Formula & Symmetry & Case & Theory & Remark & Result \\
\hline
Y$_{2}$NiAl$_{8}$ & P4/mmm & neutral aluminum vacancy defect (site 3 of 3), 33 atoms per supercell & HSE & - & density of electronic states g(E) within roughly 0.4 eV on either side of the Fermi level 0.263 states/eV per atom \\
La4SbN2 & Cmcm & Pr substituting for La (4-fold site), 12.5% Pr & GGA-PBEsol & - & lattice parameter a 3.976 Å; b-axis lattice constant 12.56 Å; lattice parameter c 12.96 Å; mean distance between the dopant and its 4 nearest neighbours 2.683 Å; relative change in mean atomic volume -1.146 % \\
LaScSn$_{6}$ & P4/mmm & - & r²SCAN & - & lattice parameter a 4.781 Å; lattice parameter c 9.088 Å \\
CsNaCdO$_{2}$ & C2/c & - & SevenNet-0 (machine-learned potential) & - & Debye temperature derived from elastic moduli 195.7 K \\
PtPd$_{8}$Zn$_{2}$ & C2/m & (100) face, 13.4 Å thick & r²SCAN & - & calculated energy band gap 0.0 eV \\
Ba$_{3}$SnCl$_{2}$ & - & (010) slab, ~10 Å thick, indexed on the ordered crystal's axes & BLYP & - & workfunction 1.1 eV \\
Ti$_{4}$Fe$_{3}$Pd & P4/mmm & aluminum replacing iron (site 1 of 3), 1-in-12 replacement & r²SCAN & doubtful & substitution energy E$_{sub}$ -0.5 eV \\
ZnTiN$_{2}$ & Pna2$_{1}$ & vanadium replacing titanium, 1-in-8 replacement & mBEEF & - & net magnetic moment of the simulation cell (spin only) 1 Bohr magnetons; maximum atom-resolved spin moment 0.955 Bohr magnetons \\
Pb$_{5}$Se$_{5}$S & C2/m & - & optB88-vdW & doubtful: it includes the strain energy of another functional's geometry & heat of formation -0.5 eV per atom \\
AgGa$_{4}$Al$_{3}$ & P$\bar{1}$ & neutral aluminum vacancy defect (12-fold site), 32-atom cell, chemical potentials of the pure elements & GGA-PBEsol & doubtful & formation energy 0.3 eV \\
Yb3GdCu8 & P-4m2 & - & MACE-MPA-0 (machine-learned potential) & - & Debye temperature derived from elastic moduli 215.6 K \\
Hf$_{2}$CrN$_{3}$ & Immm & (001) face, 4.6 Å thick & GGA-PBEsol & - & workfunction 3.7 eV \\